First-principles data

With vdW-DF-cx, we obtain for AgNiRhCl6 (space group #162) a total magnetic moment per atom of 0.22 μ_B/atom.

Calculations on MnPd6In (space group #123) with PBEsol+SOC yield an electronic density of states near the Fermi level (within about 0.2 eV) of 0.861 states/eV per atom, a maximum local spin moment of 3.719 μ_B and a magnitude of the largest atomic orbital magnetic moment of 0.013 μ_B.

Calculations on Ca2AuO2I (space group #166) with TASK yield a strong optical absorption onset E_onset at 10 μm⁻¹ of 4.549 eV, a R(589 nm) of 11.08 %, an optical constant n at 589 nm of 1.998, an optical extinction coefficient at a wavelength of 589 nm of 0.000, an optical constant n at 193 nm of 2.519 and an optical extinction coefficient at a wavelength of 193 nm of 0.884.

With MS1, we obtain for B5NAs2Sb2 (space group #160) a calculated band gap Eg of 0.00 eV.

With r²SCAN+SOC, we obtain for ZrNbMo2Cr4C4 (space group #107) (5 GPa) a calculated band gap Eg of 0.00 eV.

Calculations on SnSi4C5 (space group #156) with HSE12 yield a calculated direct gap Eg,dir of 3.549 eV.

Calculations on Hf2Mn (space group #12) (with the lattice vectors of Hf2Mo) with GGA-PBEsol yield an electronic density of states near the Fermi level (within about 0.2 eV) of 1.220 states/eV per atom, a spin polarisation of the electronic states near the Fermi level of 7.65 % and a maximum local spin moment of 0.417 μ_B.

Calculations on La3PbN2 (space group #139) with mBEEF yield an electronic density of states near the Fermi level (within about 0.2 eV) of 0.538 states/eV per atom.